Calculated properties

monoclinic TaPt5 (100) surface [C2/m], thickness t = 12.6 Å
functional: hybrid DFT (HSE06)
theoretical E_gap: 0.00 eV

cubic Nb2VMo [Fm-3m], neutral molybdenum-on-vanadium antisite defect, 32 atoms per supercell
functional: DFT (r2SCAN)
mean outward displacement of first-shell atoms from the defect site: 0.000 Å
maximum displacement of a host atom from its unrelaxed position: 0.027 Å

orthorhombic Ba2MgP2 (100) surface [Cmc21], thickness t = 6.6 Å
functional: HISS
E_vac − E_CBM: 2.70 eV

hexagonal Hf2Co12P7 [P-6], neutral vacant cobalt site (site 1 of 4), 42-site supercell, all Δμ = 0 relative to the elemental phases
functional: DFT (r2SCAN)
defect formation energy: 1.25 eV

SrPdAgAs2 [P4/nmm], (100) surface, 4.4 Å film
functional: MS-B86bl
remark: doubtful: it includes the strain energy of another functional's geometry
E_surf: 0.68 J/m2

trigonal MgCd2SSe2 (11-20) surface [P3m1], thickness t = 7.8 Å
functional: DFT (PBEsol)
E_surf: 0.53 J/m2

rhombohedral ordered In0.5Ga0.5F3 (11-20) surface [R-3], thickness t = 10.3 Å
functional: DFT (PBEsol)
E_vac − E_CBM: 6.48 eV

SnGe2Si3N8 [R-3m]
functional: DFT (r2SCAN)
theoretical largest spacing between adjacent energy levels near the Fermi level: 2.381 eV
theoretical gap between the highest occupied and lowest unoccupied levels: 2.381 eV

tetragonal KMnCl3 (100) surface [P4/mbm], thickness t = 3.4 Å
functional: HSE06+SOC
remark: not the ground state
maximum spin magnetic moment on a single atom: 4.570 Bohr magnetons
maximum absolute site-resolved orbital moment m_orb: 0.001 Bohr magnetons

cubic Sr2AlNbO6 [Fm-3m], tin replacing niobium, 1/4 substitution
functional: TM
remark: doubtful: it includes the strain energy of another functional's geometry
ΔE_sub: 5.67 eV

orthorhombic V2Pt [Fmmm]
functional: MEAM (force field)
elastic stiffness constant C44: 68.79 GPa
Voigt-Reuss-Hill Poisson ratio ν_VRH: 0.307
longitudinal sound velocity v_l (polycrystalline): 5.170 km s⁻¹
polycrystalline transverse sound velocity: 2.728 km s⁻¹
Debye temperature Θ_D from the average sound velocity: 375.1 K

trigonal Ti3Sn12S15PSe14 [P31m]
functional: HSE06+D3(BJ)
theoretical largest spacing between adjacent energy levels near the Fermi level: 0.741 eV
theoretical gap between the highest occupied and lowest unoccupied levels: 0.000 eV